DFT results

- atomic H adsorbed on Si-terminated CoSi2(111) precovered with 4.0 (Cp) per nm², 1.49 nm² cell: r2SCAN+rVV10//rev-vdW-DF2 (remark: the same calculation in rev-vdW-DF2 missed its lab check on clean surfaces) formation energy E_f with respect to gaseous H2 -0.58 eV
- CH2C(C)C(C)CH(ads) on Ru(10-11): r2SCAN+rVV10//rev-vdW-DF2 (remark: the same calculation in rev-vdW-DF2 missed its lab check) formation energy relative to CH4(g) and H2(g) 6.11 eV